Computed values

formula  symmetry  functional  interband contribution to ε2 at 0.5 eV  interband contribution to ε2 at 0.75 eV  interband contribution to ε2 at 1 eV  interband contribution to ε2 at 1.25 eV  interband contribution to ε2 at 1.5 eV  interband contribution to ε2 at 2 eV
LaMo2Ge2C  P4/mmm  r2SCAN  26  27  26  23  24  21